PBE predicts that neutral copper at an interstitial site in zinc-blende BiGa (calculated in a cell of 32 atoms) has a largest displacement magnitude among host-lattice atoms of 0.136 Å.
PBE gives neutral oxygen at an interstitial site in ZnGeN2 (space group R-3m) (calculated in a cell of 28 atoms) a largest displacement magnitude among host-lattice atoms of 0.380 Å.
PBEsol gives a neutral Li interstitial in GeSi2 (space group P3m1) (24-atom cell) a largest displacement magnitude among host-lattice atoms of 0.101 Å.
PBEsol gives a neutral carbon self-interstitial in Mo2NbCN2 (space group P-6m2) (calculated in a cell of 24 atoms) a largest displacement magnitude among host-lattice atoms of 0.718 Å.
r2SCAN predicts that neutral nitrogen at an interstitial site in Au7Cu (space group Fm-3m) (calculated in a cell of 32 atoms) has a largest displacement magnitude among host-lattice atoms of 0.265 Å.
r2SCAN predicts that a neutral C interstitial in L12 TaIr3 (space group Pm-3m) (32-atom cell) has a largest displacement magnitude among host-lattice atoms of 0.068 Å.
PBEsol gives neutral oxygen at an interstitial site in Zn2CdS2Se (space group P3m1) (calculated in a cell of 24 atoms) a largest displacement magnitude among host-lattice atoms of 0.615 Å.
PBEsol predicts that a neutral N interstitial in beta-Ge3N4 (space group P63/m) (28-atom cell) has a largest displacement magnitude among host-lattice atoms of 0.841 Å.
PBE predicts that neutral lithium at an interstitial site in GeSi2N4 (space group I-42d) (calculated in a cell of 28 atoms) has a largest displacement magnitude among host-lattice atoms of 0.200 Å.
PBEsol predicts that a neutral phosphorus self-interstitial in wurtzite AlP (calculated in a cell of 36 atoms) has a largest displacement magnitude among host-lattice atoms of 1.229 Å.
PBE gives neutral hydrogen at an interstitial site in Al4TaTi (space group Amm2) (calculated in a cell of 36 atoms) a largest displacement magnitude among host-lattice atoms of 0.076 Å.
rVV10 gives a neutral O interstitial in GeBiSbTe4 (space group C2/m) (42-atom cell) a largest displacement magnitude among host-lattice atoms of 0.513 Å.
PBE predicts that a neutral O interstitial in BaSrAl7Ge (space group P4mm) (30-atom cell) has a largest displacement magnitude among host-lattice atoms of 0.349 Å.
PBE gives a neutral missing tellurium atom in TeO2 (space group P4_32_12) (calculated in a cell of 24 atoms) a largest displacement magnitude among host-lattice atoms of 1.128 Å.
PBE+D3(BJ) gives a neutral antimony self-interstitial in BiSb3Se6 (space group Cm) (calculated in a cell of 30 atoms) a largest displacement magnitude among host-lattice atoms of 0.974 Å.
PBE predicts that neutral hydrogen at an interstitial site in LiF (space group I4/mmm) (32-atom simulation cell, +0.5% equibiaxial strain parallel to (001)) has a largest displacement magnitude among host-lattice atoms of 0.185 Å.
PBEsol predicts that a neutral N interstitial in LiIn (space group Pm-3m) (32-atom cell) has a largest displacement magnitude among host-lattice atoms of 0.424 Å.
r2SCAN gives a neutral silver self-interstitial in AgScGe (space group P31m) (calculated in a cell of 27 atoms) a largest displacement magnitude among host-lattice atoms of 1.270 Å.
PBEsol predicts that a neutral missing copper atom in Cu2O (space group Pn-3m) (calculated in a cell of 24 atoms) has a largest displacement magnitude among host-lattice atoms of 0.164 Å.
PBEsol gives neutral oxygen at an interstitial site in anti-rutile Ti2N (calculated in a cell of 24 atoms) a largest displacement magnitude among host-lattice atoms of 0.072 Å.
PBE gives a neutral silicon self-interstitial in ordered Sn0.5Si0.5C (space group P6_3mc) (calculated in a cell of 32 atoms) a largest displacement magnitude among host-lattice atoms of 1.175 Å.
PBE predicts that a neutral missing sulfur atom (next to 1 Al) in Hf2AlRbS5O (space group Cm) (calculated in a cell of 30 atoms) has a largest displacement magnitude among host-lattice atoms of 0.269 Å.
r2SCAN predicts that a neutral Ar interstitial in ZnCd2Hg3S3Te3 (space group Cm) (36-atom cell) has a largest displacement magnitude among host-lattice atoms of 1.116 Å.
PBEsol gives neutral fluorine at an interstitial site in ordered Mg0.5Zn0.5O (space group P3m1) (calculated in a cell of 36 atoms) a largest displacement magnitude among host-lattice atoms of 0.195 Å.